Calculated properties

crystal & space group & case & method & remark & surface energy γ [J/m^2] \\
\hline
tetragonal CaAg3In intermetallic & I4mm, #107 & (100) facet, 10.3 Å thin film & HISS+SOC & doubtful: it includes the strain energy of another functional's geometry & 0.73 \\